First-principles data

derived from diffusion Monte Carlo on cohesion (with LDA's fixed nodes) and from the RPA on formation and cohesion (on r2SCAN's orbitals) predicts that zinc-blende BP [F-43m] has an amount by which the random phase approximation underestimates the cohesive energy of 0.19 eV/atom.

derived from diffusion Monte Carlo on cohesion (with LDA's fixed nodes) and from the RPA on formation and cohesion (on r2SCAN's orbitals) predicts that monoclinic MgB$_2$C$_6$ [P2$_1$/c, monoclinic] has an amount by which the random phase approximation underestimates the cohesive energy of 0.40 eV/atom.

derived from diffusion Monte Carlo on cohesion (with LDA's fixed nodes) and from the RPA on formation and cohesion (on r2SCAN's orbitals) predicts that Al2SiSe [I-42d] has an amount by which the random phase approximation underestimates the cohesive energy of 0.18 eV/atom.

derived from diffusion Monte Carlo on cohesion (with LDA's fixed nodes) and from the RPA on formation and cohesion (on r2SCAN's orbitals) predicts that triclinic AlSi$_5$B$_{23}$ [P1, triclinic] has an amount by which the random phase approximation underestimates the cohesive energy of 0.39 eV/atom.